Computed values

HSE06+D3(BJ)//r2SCAN+rVV10 gives 2-atom iron nucleus on α-cristobalite SiO2(101) bearing 4.9 single (non-geminal) silanols per nm² (prior to any reaction with the substrate) (remark: the same calculation in r2SCAN+rVV10 missed its lab check; may include a change of the surface itself; rests on an intact structure that is metastable against reacting with the surface) an E_upright/heaped − E_flat of -0.25 eV.

binary-encounter-Bethe (BEB) theory on G0W0 levels//ωB97X-D3(BJ) gives gaseous PhSH (name: benzenethiol) (remark: this method missed its lab check) a peak total electron-impact ionisation cross-section of 18.1 Å².

harmonic transition-state theory on r2SCAN+rVV10//rev-vdW-DF2 gives the decomposition of surface-bound NHNH to 2 surface-bound NH fragments on the Pt(111) facet (remark: the same calculation in rev-vdW-DF2 missed its lab check on barriers) a log10(kf/s⁻¹) at 200 °C of -1.4, a log10(kf/s⁻¹) at 300 °C of 1.2, a log10(kf/s⁻¹) at 400 °C of 3.0, a log10 of the reverse rate constant in s⁻¹ at 300 °C, per site at unit coverages of -11.6 and a log10 of the reactive sticking coefficient at 300 °C of -0.1.

rev-vdW-DF2 gives the reaction Ir(MeCp)(cod)* → Ir(cyclo[C(CH2)CHCHCHCH])(cod)* + H* on Ir(111) precovered with 5.6 CO per nm² (1.61 nm² cell, cod: 1,5-cyclooctadiene) a transition-state C–H bond length for the bond being broken of 1.47 Å, an abs(ν_imag) at the TS, rigid slab of 848 cm^-1, a net Bader charge of the adsorbate at the transition state of 0.48 e and a ΔE_ZPE‡ for the forward reaction of -0.15 eV.

LAK on r2SCAN geometries gives an In atom (bonded to 6 O at 2.08 to 2.46 Å) in a-In–Ga–Zn–O with cation ratio In:Ga:Zn = 3:2:1 (defect-free, melt-quenched sample 4) (remark: such values missed their lab check, which had only other elements; a learned potential made the glass) a ¹¹⁵In NQCC (C_Q) of -291 MHz.

HSE06 hybrid DFT predicts that a barium-on-zirconium substitution in m-ZrO2 (charge -1, spin 1/2, about C1 symmetry, nucleus: Zr with 7 O at 2.05 to 2.23 Å, 2.19 Å from the atom with the most spin) (remark: this charge is never the stable one) has a quadrupolar coupling constant of ⁹¹Zr of 21.5 MHz, a nuclear quadrupole coupling asymmetry η of 0.78, a Voronoi spin population of the atom of -0.007 electrons, a s-orbital spin population in the atom's PAW sphere of -0.001 electrons, an atomic p spin population ρp (PAW sphere) of -0.001 electrons and a d-projected spin magnetization within the atom's PAW sphere of -0.005 electrons.

r2SCAN meta-GGA gives an aluminum-on-hafnium substitution complexed with a nitrogen-on-oxygen substitution in HfZrO4 (No. 7) (polar orthorhombic phase, Hf and Zr in alternate (001) planes, charge +1, at a 3-fold site of O, C1 symmetry, local vibrational mode: the only one, mainly a stretch of O-N) (remark: its lab check passed, but had no case like this) a change in harmonic vibrational frequency on ¹⁵N labelling of the ¹⁴N atom of the defect of -15.0 cm^-1 and a ¹⁶O → ¹⁸O isotope shift of the harmonic frequency for an O atom 1.42 Å from the defect N atom of -26.1 cm^-1.

RPBE on r2SCAN+rVV10 geometries gives a short-circuited metal-ferroelectric-metal capacitor with (001)-oriented Pca21 Hf0.5Zr0.5O2 and CoAl(110) electrodes (8 cation planes thick, ordered alloy, CsCl-type CoAl strained to fit the film, abrupt single-domain model, polarization counted from cubic fluorite, polarized from bottom to top, with one O vacancy in the outermost layer at the top interface, one per 79 Å², neutral cell) (remark: not checked against measurements; the electrode is strained by up to 6.9%; the defect may be spread over several sites) an uncorrected vacancy formation energy referenced to O2 at 0 K of 3.64 eV.

one-shot HSE06 on r2SCAN+rVV10 orbitals and geometries gives a freestanding Hf0.5Zr0.5O2 membrane with (001) faces and 6 cation layers, derived from the polar oIII polymorph (Pca2_1) (c as polar axis, alternating Hf and Zr planes, 1×2 cell, positive face terminated by 2 OH⁻ and negative face by 2 H⁺, 2 Nd for Hf with 1 O vacancy per cell of 53 Å², dopants in the outermost cation layer on the positive side) (remark: the same calculation in r2SCAN+rVV10 missed its lab check; includes a lasting rearrangement of the host; the doped film is only metastable with the dopants in the middle; includes a rearrangement of a face with the dopants in the middle) an E_seg, energy with the dopants at the segregated site minus that with them at the film center of -0.495 eV per Nd.

ωB97M-V//ωB97X-D3(BJ) predicts that the gas-phase dissociative ionization e⁻ + In(NMe2)3 → In(NMe2)2 + NMe2⁺ (rearranged) + 2 e⁻ (remark: not checked against measurements) has a minimum energy thermochemically required for the reaction at 0 K of 8.13 eV.

transition-state theory on r2SCAN+rVV10 predicts that an isolated Co adatom on 2 ML of pseudomorphic Ir on Ru(0001) (remark: not checked against measurements; the added element's arrangement is assumed) has a site-to-site jump frequency per path along the easiest direction at 25 °C of 1.4e+09 s⁻¹, a site-to-site jump frequency per path along the easiest direction at 100 °C of 6.2e+09 s⁻¹, a site-to-site jump frequency per path along the easiest direction at 250 °C of 3.4e+10 s⁻¹ and a site-to-site jump frequency per path along the easiest direction at 400 °C of 8.7e+10 s⁻¹.

r2SCAN+rVV10 gives initially bare tetragonal SrTiO3(001), SrO-ended, after replacing 14.9 O per nm² by S (1.21 nm² supercell) (remark: a rebuilt layer, which a real surface needn't reach; the slab may be too thin) an E_vac(modified) − E_vac(unmodified), each relative to the potential deep in the slab of 2.70 eV.

rev-vdW-DF2 gives CH3CH2OH on C6H6/Mo(110) at a precoverage of 1.7 C6H6/nm² (supercell area of 1.75 nm²) a nearest surface Mo distance from adsorbate O of 2.37 Å, a C–H bond distance in the adsorbate of 1.10 Å, a r(C–C) within the adsorbate of 1.51 Å, a C–O bond distance in the adsorbate of 1.47 Å and an O–H bond distance in the adsorbate of 1.00 Å.

r2SCAN+rVV10 gives the reaction O-H* + O-La(OH)2* → (O)2La(OH)* + H2O (condensation; following O-H* + LaCp3 → O-La(C5H5)2* + CpH and then O-La(C5H5)2* + H2O → O-La(C5H5)(OH)* + CpH and then O-La(C5H5)(OH)* + H2O → O-La(OH)2* + CpH; the grafted La is bonded to one O and two OH of the surface) on hydroxylated α-Al2O3(0001) surface bearing 15.3 bridging OH per nm² (cell area 1.37 nm²) an E_HOMO − E_vac of the slab after the reaction step with any gaseous product removed of -5.17 eV, a post-reaction slab LUMO (vs. vacuum, any volatile product removed) of -0.85 eV and an outward dipole moment change Δμ per cell after the reaction step, relative to the surface before it, excluding any gas-phase product of 0.10 e Å.

r2SCAN molecular dynamics predicts that the recoil ejection of HfS from the surface of monoclinic HfO2(-111), initially bare, with O replaced by S at 5.3 per nm² (single trajectory, E_recoil = 19.02 eV, HfS with its bridging ligands kicked collectively along the outward normal, 3 Hf–O + 2 Hf–S + 1 S–Hf bonds to the surface, Hf depth 1.44 Å below the top atom, cell area 1.31 nm², 0 K, leaving fragment = kicked atoms + ligands still attached − any lost) (remark: may be off, as the trajectory didn't conserve energy well) has a fragment magnetic moment from atomic-sphere integration, t = 13.92 fs of 0.00 μ_B, a fragment magnetic moment from atomic-sphere integration, t = 25.35 fs of 0.00 μ_B, a fragment magnetic moment from atomic-sphere integration, t = 39.99 fs of 0.00 μ_B, a fragment magnetic moment from atomic-sphere integration, t = 56.08 fs of 0.00 μ_B, a fragment magnetic moment from atomic-sphere integration, t = 72.29 fs of 0.00 μ_B and a fragment magnetic moment from atomic-sphere integration, t = 90.06 fs of 0.00 μ_B.

RPBE//rev-vdW-DF2 gives the reaction Ti(N(CH3)2)2Cl2* → Ti(N(CH3)2)2Cl* + Cl* on Al-terminated Al3Ti(110) precovered with 8.6 Cl per nm² (supercell area of 1.4 nm²) (remark: the surface itself rearranges; the layer rearranges into a higher form than its reference, and a lower one may exist; may include a further rebuilding of the surface; the layer is metastable; only an estimate, as no saddle converged) a TS energy vs. gas-phase reactant of 2.26 eV.